Simulation summary

crystal & space group & case & method & result & expt. \\
\hline
ZnPdSr & Pnma, No. 62 & spin polarisation off & r²SCAN & density 6.47 g/cm³; cohesive energy 3.02 eV/atom; states at Fermi level 0.368 per eV per atom & - \\
EuNi$_4$As$_2$ & #136 & - & r2SCAN+rVV10 & density 9.00 g/cm³; energy above competing phases 32 meV/atom; cohesive energy 4.59 eV/atom; states at Fermi level 0.95 per eV per atom & - \\
Al$_2$ZnSiN$_4$ & I$\bar{4}$2m, No. 121 & - & r2SCAN+rVV10 & density 4.11 g/cm³; energy above competing phases 8 meV/atom; cohesive energy 5.49 eV/atom & - \\
CaSeO4 & I41/a & - & r²SCAN & density 4.09 g/cm³; energy above competing phases -111 meV/atom; cohesive energy 4.48 eV/atom & density = 3.93 g/cm³ (tetragonal) \\
post-perovskite PtCaO$_3$ & - & - & r²SCAN & density 8.24 g/cm³; energy above competing phases -15 meV/atom; cohesive energy 5.03 eV/atom & - \\
Sr4Nb5O15 & C2/c & - & r²SCAN & density 5.46 g/cm³; energy above competing phases 1 meV/atom; cohesive energy 6.54 eV/atom; states at Fermi level 0.21 per eV per atom & - \\
CuGeAsSe & R3m, No. 160 & - & r²SCAN & density 5.54 g/cm³; energy above competing phases -4 meV/atom; cohesive energy 3.48 eV/atom; states at Fermi level 0.12 per eV per atom & - \\
Ga$_8$CoY$_2$ & P4/mmm, No. 123 & - & r²SCAN & density 6.77 g/cm³; energy above competing phases 21 meV/atom; cohesive energy 3.72 eV/atom; states at Fermi level 0.33 per eV per atom & - \\
Al$_3$Ni$_4$Mn & R$\bar{3}$m, No. 166 & - & r²SCAN & density 6.50 g/cm³; energy above competing phases 8 meV/atom; cohesive energy 4.65 eV/atom; states at Fermi level 0.56 per eV per atom & - \\
TlHf$_2$N & P6$_3$/mmc, No. 194 & - & r²SCAN & density 14.08 g/cm³; energy above competing phases 23 meV/atom; cohesive energy 5.90 eV/atom; states at Fermi level 0.37 per eV per atom & - \\
AgBrF$_5$ & P$\bar{1}$, No. 2 & - & r2SCAN+D4 & density 4.23 g/cm³; energy above competing phases 22 meV/atom & - \\
Ba2SbH & P4/nmm & - & r2SCAN+rVV10 & density 5.21 g/cm³; energy above competing phases -34 meV/atom; cohesive energy 3.52 eV/atom & - \\
ReK$_4$O$_4$ & C2/m, No. 12 & - & r²SCAN & density 3.85 g/cm³; energy above competing phases 32 meV/atom; cohesive energy 4.09 eV/atom & - \\
Pt$_4$Ta & I4/m, No. 87 & - & r2SCAN+rVV10 & density 20.71 g/cm³; energy above competing phases 59 meV/atom; cohesive energy 7.16 eV/atom; states at Fermi level 0.97 per eV per atom & - \\
Al$_2$Zn$_5$S$_8$ & I$\bar{4}$m2, No. 119 & - & r2SCAN+rVV10 & density 3.56 g/cm³; energy above competing phases 35 meV/atom; cohesive energy 3.75 eV/atom & - \\
W$_4$Sn$_3$CrCu$_{24}$S$_{32}$ & I$\bar{4}$2m, No. 121 & - & r²SCAN & density 5.17 g/cm³; energy above competing phases 54 meV/atom; cohesive energy 4.09 eV/atom; states at Fermi level 0.00 per eV per atom & - \\
ordered K$_{0.5}$Na$_{1.5}$Al$_2$Te$_3$ & C2/m, No. 12 & - & r2SCAN+rVV10 & density 3.78 g/cm³; energy above competing phases 12 meV/atom; cohesive energy 3.26 eV/atom & - \\
Ni$_5$Mn & Cmmm, No. 65 & - & revTPSS & density 9.04 g/cm³; states at Fermi level 0.79 per eV per atom & - \\
Al$_4$Ag$_8$Tb & I4/mmm, No. 139 & - & r²SCAN & density 7.91 g/cm³; energy above competing phases 136 meV/atom; states at Fermi level 0.44 per eV per atom & - \\
Sn$_2$CuCoZr$_2$ & P3m1, No. 156 & - & r²SCAN & density 8.04 g/cm³; energy above competing phases -17 meV/atom; cohesive energy 4.89 eV/atom; states at Fermi level 0.08 per eV per atom & - \\
Bi$_2$Sr$_4$O & I4mm, No. 107 & - & r2SCAN+rVV10 & density 5.95 g/cm³; energy above competing phases -72 meV/atom; cohesive energy 3.97 eV/atom & - \\
Al$_2$Sr$_3$O$_6$ & R32, No. 155 & - & r²SCAN & density 4.03 g/cm³; energy above competing phases 28 meV/atom; cohesive energy 5.88 eV/atom & - \\
Rh3ZnAl2 & P4/mmm & - & r²SCAN & density 8.97 g/cm³; energy above competing phases -4 meV/atom; cohesive energy 5.15 eV/atom; states at Fermi level 0.21 per eV per atom & - \\
MoZnN$_2$ & P6$_3$mc, No. 186 & - & r²SCAN & density 7.49 g/cm³; energy above competing phases 8 meV/atom; cohesive energy 4.60 eV/atom & - \\
BeGeSb2 & I-42d & - & r²SCAN & density 5.32 g/cm³; energy above competing phases 9 meV/atom; cohesive energy 3.19 eV/atom & - \\
Al$_3$ScC$_3$ & P6$_3$/mmc, No. 194 & - & r²SCAN & density 3.32 g/cm³; energy above competing phases -83 meV/atom; cohesive energy 5.87 eV/atom & - \\
BeCu$_2$SiTe$_4$ & I$\bar{4}$2m, No. 121 & - & r²SCAN & density 5.58 g/cm³; energy above competing phases 35 meV/atom; cohesive energy 3.35 eV/atom & - \\
α-PtO2 & P-3m1 & - & rev-vdW-DF2 & density 10.67 g/cm³; energy above competing phases 48 meV/atom & density = 10.2 g/cm³ \\
BaHgSnS4 & Ama2 & - & r2SCAN+rVV10 & density 4.97 g/cm³; energy above competing phases 4 meV/atom; cohesive energy 3.72 eV/atom & BaHgSnS4 (β, orthorhombic): density = 5.01 g/cm³ (calculated from X-ray cell) \\
Cu$_5$Pd$_5$Sm$_2$ & Pmmm, No. 47 & - & r²SCAN & density 9.75 g/cm³; energy above competing phases 14 meV/atom; states at Fermi level 0.28 per eV per atom & - \\
Sc$_2$MgSe$_4$ spinel & - & - & r2SCAN+rVV10 & density 4.14 g/cm³; energy above competing phases 1 meV/atom; cohesive energy 4.84 eV/atom & - \\
HgAg$_2$Ca$_6$ & Immm, No. 71 & - & r²SCAN & density 3.88 g/cm³; energy above competing phases 37 meV/atom; cohesive energy 2.35 eV/atom; states at Fermi level 0.75 per eV per atom & - \\